Calculated properties

The (110) surface of Sr4CaZn (P4/mmm) (11.1 Å film) was studied in DFT (PBEsol), where its work function equals 2.66 eV.

Within hybrid DFT (HSE06), a Nb₂Ru(101̄0) slab (P3̄m1) (film thickness 7.8 Å) is found to have a density of states within about 0.2 eV of the Fermi level of 0.729 states/eV per atom.